Simulation summary

According to HSE, the zirconium titanium silicide ZrTiSi (space group I4/mmm) (+2.4% biaxial strain in the (001) plane, other dimensions held) has an electronic DOS in a window of about ±0.2 eV centered on the Fermi energy of 0.779 states/eV per atom, a strain energy of 18.70 meV per atom and an average of the two in-plane principal stresses (tension taken as positive) of 6.810 GPa.

According to HSE, the Mn-Fe compound MnFe7 (space group Fm-3m) (on the lattice of MnNi7) has a calculated band-gap energy of 0.00 eV.

At the HSEsol level, the Co-Pt-Ni-Al compound Co2PtNiAl2 (space group P4mm) (remark: doubtful: the cell isn't fully relaxed) shows a total magnetic moment per atom of 0.41 μB per atom.

According to rVV10, InAs (space group P4/nmm) has a wavenumber of the lowest-lying optical phonon at the Brillouin zone centre (negative if imaginary) of 57.84 1/cm.

According to GW (G0W0 from PBEsol), the calcium tin oxide CaSnO3 (space group Cmcm) (+2% uniaxial strain along [100], other dimensions held) has a calculated min. direct gap of 3.945 eV.

According to HSEsol, the Mo-Ir-Pt compound Mo6IrPt (space group Pm-3) has an electronic DOS in a window of about ±0.4 eV centered on the Fermi energy of 0.809 states/eV per atom.

According to PET-OMAD-S (machine-learned potential), Ga3AlPBi3 (space group Pmm2) has an average volume per atom of 28.4 Å3/atom.

According to HSE, the Ti-Rh-Ni compound Ti2RhNi (space group P4/mmm) has an elastic stiffness constant C13 of 152.5 GPa, an elastic stiffness constant C33 of 274.2 GPa, an elastic stiffness constant C44 of 46.73 GPa, a Voigt-Reuss-Hill Poisson ratio ν_VRH of 0.368, a speed of sound (longitudinal, polycrystalline) of 5.946 km s⁻¹ and a polycrystalline transverse sound velocity of 2.719 km s⁻¹.

At the r2SCAN+D4 level, the potassium nitride KN3 (space group R-3m) shows a harmonic mean of the directional hole effective masses of 2.274 m_0.

At the optPBE-vdW level, the yttrium gold phosphide YAuP (space group P-6m2) shows an average volume per atom of 20.4 Å3/atom.

According to GGA-PBEsol, the rubidium sodium cadmium phosphide RbNaCd2P2 (space group P4mm) has a calculated min. direct gap of 0.239 eV.

According to PET-MAD-S 1.6+D3(BJ) (machine-learned potential), ZnAsS3 (space group C2/m) has an average volume per atom of 20.6 Å3/atom.

At the GGA-PBEsol level, Sn5Si2C (space group P3m1) (at 2 GPa) shows a wavenumber of the lowest-lying optical phonon at the Brillouin zone centre (negative if imaginary) of 27.72 1/cm.

At the GGA-PBEsol level, the copper titanium arsenide CuTi2As3 (space group P-4m2) shows an E_f of -0.61 eV atom⁻¹.

At the r2SCAN+rVV10 level, 3R-MoSe2 shows an average volume per atom of 20.7 Å3/atom.

At the GGA-PBEsol level, the Mg-Mo-Ir compound MgMoIr2 (space group P4/mmm) shows an average volume per atom of 14.8 Å3/atom.

At the DFT-LDA level, CsIO3 (space group R3m) (on the lattice of RbIO3) shows a wavenumber of the lowest-lying optical phonon at the Brillouin zone centre (negative if imaginary) of 116.7 1/cm.

At the HSE level, the magnesium oxide MgO (space group P42/mnm) (-1.5% uniaxial strain along [110]) shows a calculated band-gap energy of 5.03 eV. Experimentally, unstrained MgO (magnesia, Fm-3m) has a band gap of 7.8 eV.

According to MACE-MPA-0 (machine-learned potential), MgRhCuGa (space group Pmmm) has a wavenumber of the lowest-lying optical phonon at the Brillouin zone centre (negative if imaginary) of 89.60 1/cm.

According to vdW-DF-cx, the strontium titanium aluminum oxide Sr3TiAl2O9 (space group P-3m1) (+0.5% biaxial strain in the (0001) plane) has an electronic DOS in a window of about ±0.4 eV centered on the Fermi energy of 0.564 states/eV per atom.

At the GGA-PBEsol level, SrMg2P2 (space group P-3m1) (+1.6% uniaxial strain along [0001]) (remark: without LO-TO splitting) shows a highest Γ-point phonon frequency of 313 1/cm.

At the r²SCAN level, the strontium lead selenide SrPb3Se4 (space group Cmmm) shows an E_f of -1.10 eV atom⁻¹.

At the HSE level, the Ti-Fe-Zn-Cd compound Ti8Fe2ZnCd (space group I4/mmm) shows a calculated band-gap energy of 0.00 eV.

At the SG4 level, the Ta-Cu-Al compound TaCu2Al (space group P4/mmm) shows a wavenumber of the lowest-lying optical phonon at the Brillouin zone centre (negative if imaginary) of 131.4 1/cm.